Calculated properties

β-N₄Si₃ (No. 176), interstitial H atom adjacent to a Si-on-N antisite defect, charge +1, spin 1/2, on the N site with 3 Si at a mean 1.74 Å, about Cs symmetry, nucleus: Si with 3 N at 1.72 to 1.75 Å and 1 Si at 2.19 Å, 2.19 Å from the atom with the most spin, mean of 2 alike by HSE06 (remark: this charge is never the stable one; the isotropic part lacks core polarization) -> isotropic HFCC of ²⁹Si -24.2 MHz, ²⁹Si anisotropic hyperfine parameter b (with A∥ = a + 2b) -4.39 MHz
a-InGaZnO₄ model prepared by cooling at 270 K/ps, In atom (bonded to 6 O; 3.81 Å from the defect) at an O vacancy holding two H (charge +2; as one H on metal and a hydroxyl; the missing O was bonded to 2 Ga and 1 Zn; nearest metals Ga at 1.8 Å, Zn at 1.9 Å, Ga at 2.4 Å, In at 2.8 Å and Zn at 3.6 Å) by HSE06 on r2SCAN geometries (remark: such values missed their lab check, which had only other elements; a learned potential made the glass; includes a lasting rearrangement of the glass) -> ¹¹⁵In C_Q -136 MHz